{"formula": "VW3C4", "sg": "Fmm2", "xc": "DFT-r2SCAN", "density [g/cc]": 13.27, "mean distance to the closest neighbouring atom [Å]": 2.177, "lattice parameter a [Å]": 5.603, "b lattice parameter [Å]": 5.788, "c-axis lattice parameter [Å]": 10.04, "avg. distance from V to its 6 NNs [Å]": 2.176}
{"formula": "monoclinic Cs3Bi3S3TeSe2", "sg": "Cm", "xc": "DFT-HSE06", "density [g/cc]": 5.802, "mean distance to the closest neighbouring atom [Å]": 2.987, "lattice parameter a [Å]": 7.465, "b lattice parameter [Å]": 12.99, "c-axis lattice parameter [Å]": 8.688, "angle β between the conventional lattice vectors a and c [degrees]": 107.0}
{"formula": "triclinic Zr3GeS2Se6", "sg": "P1", "xc": "rev-vdW-DF2", "density [g/cc]": 4.964, "mean distance to the closest neighbouring atom [Å]": 2.582, "lattice parameter a [Å]": 6.459, "b lattice parameter [Å]": 7.479, "c-axis lattice parameter [Å]": 7.482, "avg. distance from Zr to its 6 NNs [Å]": 2.664}
{"formula": "Mg2Ag4SnGeSe8", "sg": "C2", "xc": "DFT-r2SCAN", "density [g/cc]": 5.092, "mean distance to the closest neighbouring atom [Å]": 2.522, "lattice parameter a [Å]": 8.574, "b lattice parameter [Å]": 11.56, "c-axis lattice parameter [Å]": 8.577, "angle β between the conventional lattice vectors a and c [degrees]": 90.04}
{"formula": "monoclinic Zr5Ta3Co2Ni2 intermetallic", "sg": "Cm", "xc": "DFT-r2SCAN", "density [g/cc]": 10.02, "mean distance to the closest neighbouring atom [Å]": 2.619, "lattice parameter a [Å]": 8.999, "b lattice parameter [Å]": 5.177, "c-axis lattice parameter [Å]": 8.782, "angle β between the conventional lattice vectors a and c [degrees]": 90.57}
{"formula": "monoclinic Pb4Cd3Te3Se4", "sg": "Cm", "xc": "DFT-PBEsol", "density [g/cc]": 7.868, "mean distance to the closest neighbouring atom [Å]": 2.870, "lattice parameter a [Å]": 13.43, "b lattice parameter [Å]": 6.179, "c-axis lattice parameter [Å]": 9.611, "angle β between the conventional lattice vectors a and c [degrees]": 99.27}
{"formula": "triclinic Al5GaP5As", "sg": "P1", "xc": "DFT-HSE06", "density [g/cc]": 2.878, "mean distance to the closest neighbouring atom [Å]": 2.376, "lattice parameter a [Å]": 5.508, "b lattice parameter [Å]": 6.745, "c-axis lattice parameter [Å]": 7.790, "avg. distance from Ga to its 4 NNs [Å]": 2.379}
{"formula": "orthorhombic Cu2SiGeO6", "sg": "Pmm2", "xc": "r2SCAN+D3(BJ)", "density [g/cc]": 4.631, "mean distance to the closest neighbouring atom [Å]": 1.743, "lattice parameter a [Å]": 2.912, "b lattice parameter [Å]": 8.467, "c-axis lattice parameter [Å]": 4.710, "avg. distance from Si to its 4 NNs [Å]": 1.651}
{"formula": "monoclinic Pd4Cu3In2 intermetallic", "sg": "C2/m", "xc": "DFT-r2SCAN", "density [g/cc]": 10.46, "mean distance to the closest neighbouring atom [Å]": 2.643, "lattice parameter a [Å]": 8.193, "b lattice parameter [Å]": 4.092, "c-axis lattice parameter [Å]": 8.181, "angle β between the conventional lattice vectors a and c [degrees]": 101.8}
{"formula": "monoclinic Rb5TlCl2Br4", "sg": "Cm", "xc": "DFT-HSE06", "density [g/cc]": 3.541, "mean distance to the closest neighbouring atom [Å]": 3.379, "lattice parameter a [Å]": 25.12, "b lattice parameter [Å]": 4.834, "c-axis lattice parameter [Å]": 8.372, "angle β between the conventional lattice vectors a and c [degrees]": 109.5}
{"formula": "cubic ordered NpAs0.75P0.25", "sg": "Im-3m", "xc": "DFT-PBEsol", "density [g/cc]": 12.58, "mean distance to the closest neighbouring atom [Å]": 2.955, "lattice parameter a [Å]": 6.824, "avg. distance from As to its 8 NNs [Å]": 2.955, "avg. distance from P to its 8 NNs [Å]": 2.955}
{"formula": "monoclinic molybdenum cobalt nickel germanide Mo4CoNi3Ge4", "sg": "Pm", "xc": "DFT-r2SCAN", "density [g/cc]": 9.410, "mean distance to the closest neighbouring atom [Å]": 2.411, "lattice parameter a [Å]": 6.144, "b lattice parameter [Å]": 3.663, "c-axis lattice parameter [Å]": 7.131, "angle β between the conventional lattice vectors a and c [degrees]": 90.93}
{"formula": "orthorhombic calcium platinum nickel germanide CaPtNiGe2", "sg": "F222", "xc": "DFT-PBEsol", "density [g/cc]": 8.399, "mean distance to the closest neighbouring atom [Å]": 2.578, "avg. distance from Ni to its 4 NNs [Å]": 2.429}
{"formula": "trigonal zinc mercury telluride ZnHg5Te6", "sg": "P31m", "xc": "DFT-r2SCAN", "density [g/cc]": 7.395, "mean distance to the closest neighbouring atom [Å]": 2.766, "lattice parameter a [Å]": 7.941, "c-axis lattice parameter [Å]": 7.541, "avg. distance from Zn to its 4 NNs [Å]": 2.664, "avg. distance from Hg to its 4 NNs [Å]": 2.847}
{"formula": "monoclinic Hg2Mg2BeSe3Te2", "sg": "Cm", "xc": "DFT-r2SCAN", "density [g/cc]": 5.660, "mean distance to the closest neighbouring atom [Å]": 2.514, "lattice parameter a [Å]": 14.35, "b lattice parameter [Å]": 4.276, "c-axis lattice parameter [Å]": 10.48, "angle β between the conventional lattice vectors a and c [degrees]": 119.8}
{"formula": "monoclinic Cu2HgSnSe3S", "sg": "Cm", "xc": "DFT-r2SCAN", "density [g/cc]": 6.231, "mean distance to the closest neighbouring atom [Å]": 2.400, "lattice parameter a [Å]": 8.189, "b lattice parameter [Å]": 8.205, "c-axis lattice parameter [Å]": 6.980, "angle β between the conventional lattice vectors a and c [degrees]": 125.6}